Sc on Ti's site in TiB2 (P6/mmm) was studied in r2SCAN meta-GGA, where its Bader charge of Sc equals 1.52 e, its magnetic moment of Sc equals 0 μB, its relaxation volume equals 3.7 Å³, its shortest Sc-B distance equals 2.40 Å and its shortest Sc-Ti distance equals 3.03 Å.